Simulation summary

Within r2SCAN, Sr5Ca7 (Pmm2) is found to have an elastic stiffness constant C11 of 26.6 GPa, an elastic stiffness constant C12 of 3.1 GPa, an elastic stiffness constant C13 of 12.5 GPa, an elastic stiffness constant C22 of 28.7 GPa, an elastic stiffness constant C23 of 13.6 GPa and an elastic stiffness constant C33 of 17.5 GPa.
Within r²SCAN+U+rVV10, K2MnBr4 (P21/m) is found to have an effective hole mass parallel to b of 1.3 mₑ, a hole effective mass perpendicular to the bc plane of 19 mₑ and a hole eff. mass (c direction) of 22 mₑ.